First-principles data

r2SCAN meta-GGA gives the NdCuIn (0001) surface in #189 (Cu$_2$In$_3$ termination above Nd$_3$Cu) a work function of 4.24 eV. r2SCAN meta-GGA gives the V$_2$PdPt$_3$ (110) surface in #25 (V$_2$PdPt$_3$ termination above V$_2$PdPt$_3$) a work function of 4.90 eV. r2SCAN meta-GGA gives the Ni$_7$PtSi$_8$ (-111) surface in #2 (2 Si termination above NiPt) a work function of 4.67 eV. r2SCAN meta-GGA predicts that the Chevrel-phase Mo$_3$Te$_4$ (10-11) surface (Te termination above Te and Mo) has a work function of 5.07 eV. r2SCAN meta-GGA predicts that the SrCa$_2$Ag (010) surface in #63 (Sr termination above 2 Ca) has a work function of 2.72 eV. r2SCAN meta-GGA gives the NiPt$_8$ (301) surface in #139 (NiPt$_8$ termination above NiPt$_8$) a work function of 5.54 eV. r2SCAN meta-GGA predicts that the Ti$_4$CN$_3$ (121) surface in #13 (Ti$_4$CN$_3$ termination above Ti$_4$CN$_3$) has a work function of 3.02 eV. r2SCAN meta-GGA gives the Ca$_2$AgSi$_3$ (111) surface in #69 (2 Si termination above 2 Ca) a work function of 3.96 eV. r2SCAN meta-GGA predicts that the (201) surface of Ce2Pd2Cd in P4/mbm (ending in half a plane of Cd over Ce) has a work function of 2.91 eV. r2SCAN meta-GGA gives the ThCr2Si2-type PrNi$_2$As$_2$ (001) surface (Pr termination above As) a work function of 2.70 eV. r2SCAN meta-GGA gives the ZrCu$_2$Zn (111) surface in #225 (Zr termination above Cu) a work function of 2.82 eV. r2SCAN meta-GGA gives the Cu$_5$Sn$_2$S$_7$ (001) surface in #5 (S termination above Cu) a work function of 6.02 eV. r2SCAN meta-GGA gives the Zr$_4$C$_2$TeSe (10-10) surface in #187 (Te (out of Zr$_2$Te) termination above 2 Zr (out of Zr$_2$Se) and 2 C) a work function of 3.67 eV. r2SCAN meta-GGA gives the Au$_2$TiAl (111) surface in #225 (Au termination above Ti) a work function of 4.76 eV. r2SCAN meta-GGA predicts that the LuNiGa$_4$ (010) surface in #63 (Ga termination above Lu) has a work function of 4.48 eV. r2SCAN meta-GGA predicts that the ScHfN$_2$ (0001) surface in #166 (half a plane of Sc termination above N) has a work function of 3.66 eV. r2SCAN meta-GGA predicts that the pyrite-type PbO$_2$ (311) surface in #205 (O termination above Pb$_2$O$_2$) has a work function of 6.64 eV. r2SCAN meta-GGA predicts that the (001) surface of MnFeCo2 in P4/mmm (ending in Mn over Co) has a work function of 3.83 eV. r2SCAN meta-GGA gives the double perovskite Sr$_2$CaReO$_6$ (001) surface (O termination above 2 Sr) a work function of 2.24 eV. r2SCAN meta-GGA predicts that the K2NiF4-type Ba$_2$RuO$_4$ (110) surface in #139 (half a plane of O termination above Ba$_2$RuO$_2$) has a work function of 3.62 eV. r2SCAN meta-GGA predicts that the Zr$_6$Co$_7$Al$_{16}$ (111) surface in #225 (3 Zr termination above 3 Al) has a work function of 3.80 eV. r2SCAN meta-GGA gives the CaBe2Ge2-type UCo$_2$P$_2$ (100) surface (UCo$_2$P$_2$ termination above UCo$_2$P$_2$) a work function of 4.03 eV. r2SCAN meta-GGA predicts that the La$_2$Sc$_2$O$_5$ (110) surface in #74 (half a plane of ScO termination above LaO) has a work function of 2.86 eV. r2SCAN meta-GGA gives the MgPd$_5$ (131) surface in #65 (MgPd$_5$ termination above MgPd$_5$) a work function of 4.82 eV.